Calculated properties

TaNiTe₂ in Pmna, #53, ultrathin sheet, 1-layer
functional: vdW-DF-C09
mean density of states in a window of roughly ±0.2 eV centred on EF: 0.529 states/eV per atom

Si₆C₅Ge in Pm, #6
functional: r²SCAN
mean density of states in a window of roughly ±0.4 eV centred on EF: 0.080 states/eV per atom

RbIrPoO₆ in P312, #149
functional: r2SCAN-L
maximum spin magnetic moment on a single atom: 1.053 μB

SrN₆ in Fddd, #70, (010) surface, 8.6 Å thin film
functional: r²SCAN
calculated energy band gap: 3.93 eV

GeS₂ (germanium disulfide) in P4₂/nmc, #137, In incorporated on the Ge sublattice (In_{Ge}), site fraction 1/18
functional: TASK
remark: doubtful
total magnetization of the cell: 1 μB

high-temperature barium metasilicate, (001) surface, 18.7 Å thin film
functional: HSE06
conduction band minimum below the vacuum level: 0.76 eV

MgRhZn in I4/mmm, (001) surface, 20.4 Å film
functional: HSE06
remark: doubtful: it includes the strain energy of another functional's geometry
surface energy: 0.76 J/m^2

TaNbW₂C₃ in R3m, #160, neutral W on the Nb site (W_{Nb}), 28 atoms/cell
functional: PBEsol
mean density of states in a window of roughly ±0.4 eV centred on EF: 0.451 states/eV per atom

Li₂ZnSi in P6₃/mmc, #194, (0001) surface, 8.1 Å thin film
functional: HSE06
mean density of states in a window of roughly ±0.2 eV centred on EF: 0.077 states/eV per atom

CoAl₅ in P3̄m1, #164, (112̄0) surface, 8.4 Å thin film
functional: PBEsol
electron work function: 4.04 eV

Ga₂Te₅ (digallium pentatelluride) in I4/m, #87, (101) surface, 10.3 Å thin film
functional: PET-MAD-S 1.6+D3(BJ) (machine-learned potential)
surface energy: 0.44 J/m^2

SrInAlGe₂ in P3m1, #156, (112̄0) surface, 6.5 Å thin film
functional: PET-MAD-S 1.6 (machine-learned potential)
surface energy: 0.78 J/m^2

InGaAl3Sb5 in Cm, Sn substituting for Sb (next to 3 Al and 1 In), 20% Sn
functional: WC
calculated energy gap between occupied and unoccupied states: 0.000 eV

Ag₄BiSb₃O₄S₄ in I4mm, #107
functional: HSE06+D3
calculated energy band gap: 1.03 eV

Ca₂Zn₂PS₂Cl in Imm2, #44
functional: PBEsol
remark: doubtful: the cell and its end members may not have kept one structure
mixing energy relative to Ca₄PS₂Cl and Zn₄PS₂Cl in the I4/mmm structure: 51.41 meV per atom

Ga₂Al₂P₃As in P3m1, #156, (112̄0) surface, 9.7 Å thin film
functional: r²SCAN
surface energy: 0.81 J/m^2

TiAl3-type TaPd₃, Ti incorporated on the Pd sublattice (Ti_{Pd}) (site 1 of 2), site fraction 1/27
functional: r²SCAN
lattice parameter along the a axis: 3.907 Å
c lattice constant: 7.990 Å
⟨d⟩ from the doped site to its 12 NNs: 2.785 Å
change in average atomic volume: 0.413 %

orthorhombic strontium stannate in Pnma, #62, S incorporated on the O sublattice (S_{O}) (5-fold site), site fraction 1/24
functional: HSE06
substitutional energy: 3.76 eV

ZrTiB in Cm, #8
functional: optB88-vdW
mean density of states in a window of roughly ±0.4 eV centred on EF: 0.870 states/eV per atom

Hf₅SnSb₂ in I4/mcm, #140, (101) surface, 7.5 Å thin film
functional: HSE06
electron work function: 3.87 eV

LaPd₄Sn₂ in I4/mcm, #140, (101) surface, 8.8 Å thin film
functional: PBEsol
surface energy: 1.33 J/m^2

Ge₃Si in R3m, #160
functional: LDA
calculated widest DOS gap near the Fermi level EF: 0.325 eV
calculated energy gap between occupied and unoccupied states: 0.325 eV

IrNiCu₄Ag in Cm, #8
functional: PBEsol
heat of formation: 0.17 eV per atom

Mg₄AlGa₃S₁₀ in Cm, #8
functional: r2SCAN+D3(BJ)
heat of formation: -1.34 eV per atom